First-principles data

hybrid DFT (HSE06) predicts that Al<sub>3</sub>P<sub>2</sub>As (P3m1) has a calculated E<sub>g</sub> of 2.04 eV.